Calculated properties

| formula | functional | result |
|---|---|---|
| germanium doped with 10^20.7 gallium atoms/cm³ and 10^20.1 antimony atoms/cm³ at a growth temperature of 900 °C | VASP (PBEsol) | acceptor level measured from the valence-band edge 0.00790 eV; common logarithm of the solubility per cubic centimeter 21.01 |
| Ge with 10% Si, doped with 10^20.48 cm⁻³ Al, grown at 425 °C | VASP (PBEsol with hybrid band edges) | acceptor level measured from the valence-band edge 0.00952 eV |